DFT results

α-cristobalite SiO2(101) with 4.9 single silanols per nm², band of the torsion of OH bonded to Si (one mode per cell) at the reacting site after the step O-HfBr3* + NH3 → O-HfBr2(NH2)* + HBr (earlier: HfBr4 binds at O-H and loses Br as HBr), 1.6 nm² cell; rev-vdW-DF2 (remark: such values missed their lab check in r2SCAN+rVV10; the product may have lower forms); harmonic vibrational wavenumber ν̃: 860 cm^-1
adsorbate-free Ru(0001), band of the rock of CH3 bonded to three Ru (the lower in wavenumber of 2 such; one mode per cell) at the reacting site after the step InMe3 → InMe2* + Me*, cell area 1.0 nm²; r2SCAN+rVV10 (remark: such values missed their lab check in r2SCAN+rVV10; the product may have lower forms); harmonic vibrational wavenumber ν̃: 431 cm^-1; harmonic wavenumber after deuteration (H → D): 325 cm^-1